Computed values

Task: estimate the r2SCAN+rVV10 result for polar orthorhombic (Pca21) HfO<sub>2</sub> with Gd on 6.25% of the cation sites and Ta on 6.25% of the cation sites (stress-free, one quasi-random Hf28Gd2Ta2O64 cell, uniform polarization reversal with oxygen crossing the cation planes, through Pbcm).
Answer: mean anion displacement relative to the cations 0.693 Å and effective charge of an anion over its travel -2.04 e

Task: estimate the r²SCAN result for a Zn atom (bonded to 4 O at 1.97 to 2.05 Å) in amorphous phase of In-Ga-Zn-O with 3:1:2 cation stoichiometry (defect-free, quenched sample 2) (remark: such values missed their lab check; a learned potential made the glass).
Answer: zinc-67 quadrupolar coupling C_Q 16.3 MHz and η (EFG) 0.86

Task: estimate the r2SCAN with HSE06 band edges result for Ar in an interstitial position in cubic diindium trioxide (remark: the carriers may be the host's own; a lower state may be missing; a further charge may be stable).
Answer: only stable charge state 0.00 e

Q: What does transition-state theory with Eckart tunneling on ωB97M-V//ωB97X-D3(BJ) give for the gas-phase reaction Si(CH3)3(N(CH3)2) + Si(NH2)4 → Si(CH3)3(NHSi(NH2)3) + HN(CH3)2 (second reactant: a molecular model of an amino group; surface modeled: silicon nitride) (remark: not checked against measurements)?
A: The log10 k at 100 °C (high-pressure limit, k in cm³ molecule⁻¹ s⁻¹) is -34.2, the log10 k at 200 °C (high-pressure limit, k in cm³ molecule⁻¹ s⁻¹) is -30.4, the log10 k at 300 °C (high-pressure limit, k in cm³ molecule⁻¹ s⁻¹) is -27.9 and the log10 k at 400 °C (high-pressure limit, k in cm³ molecule⁻¹ s⁻¹) is -26.1.

Task: estimate the ωB97M-V//ωB97X-D3(BJ) result for cleavage of free GaCl<sub>2</sub>(NC<sub>4</sub>H<sub>8</sub>)⁺ into GaCl<sub>2</sub> and NC<sub>4</sub>H<sub>8</sub> with the charge remaining on GaCl<sub>2</sub> (ligand: pyrrolidino) (remark: not checked against measurements).
Answer: reaction energy for dissociation at 0 K 3.17 eV

Q: What does HSE06 on r2SCAN geometries give for cubic C (carbon) [Fd-3m, no. 227] (in shear on (110) along [1-10], other stresses relaxed) (remark: the same calculation in r2SCAN missed its lab check; another distortion may set in much earlier)?
A: The estimated ideal shear strength (ISS) at the peak strain from r2SCAN is 149.2 GPa.

Q: What does r2SCAN + harmonic transition-state theory give for an added carbon atom in amorphous Ti<sub>42</sub>Si<sub>8</sub>N<sub>50</sub> (mean over cells, no tunneling) (remark: not checked against measurements; the glass itself settled at a saddle, which makes this unsure; a site's energy may be too low, if the glass itself settled; for H in metallic glasses such barriers are mostly above the measured ones; a learned potential made the glass; may be off by several orders of magnitude)?
A: The log10 of the diffusion coefficient in m²/s at 25 °C is -64.2, the log10 of the diffusion coefficient in m²/s at 100 °C is -52.6 and the log10 of the diffusion coefficient in m²/s at 400 °C is -32.1.

Q: What does HSE06-D3(BJ)//r2SCAN+rVV10 give for the reaction Zn(py)2* + 2 F* → Zn vacancy + ZnF2(py)2(g) (py = pyridine) at a top Zn atom (originally bonded to 4 F and 1 O) on fluorinated wurtzite ZnO(10-10), with 11.9 F per nm² (1.34 nm² cell) (remark: not checked against measurements; the surface is metastable, as it has a lower form)?
A: The energy required for desorption of the etch product is 3.22 eV.